DFT results

With r2SCAN meta-GGA, we obtain for the (13-3) surface plane of monoclinic CuSi2Sb3 [No. 9] a surface energy σ of 0.61 J/m². Calculations on the (101) surface plane of tetragonal BeKAsO4 [No. 82] with r2SCAN meta-GGA yield a surface energy σ of 0.55 J/m². Calculations on the (103) surface plane of tetragonal Hg2AgBSe4 [No. 82] with r2SCAN+rVV10 yield a surface energy σ of 0.38 J/m². With r2SCAN meta-GGA, we obtain for the (110) surface plane of triclinic ordered BeSn0.875Ge0.125As1.5P0.5 [No. 1] (remark: perhaps lowered by a distortion) a surface energy σ of 0.95 J/m².